First-principles data

Compound  Symmetry  Theory  Result
TiSnTe₄  #156  r2SCAN+D3(BJ)  density 6.181 g/cm³; mean distance to the nearest neighbour 2.856 Å; lattice constant a 3.968 Å; lattice constant c 13.34 Å; mean distance from the Ti site to its 6 nearest neighbours 2.803 Å
Ni5Al4Si  P4/mmm  DFT-HSE06  lowest optical phonon at the zone centre (negative if imaginary) 87.50 cm⁻¹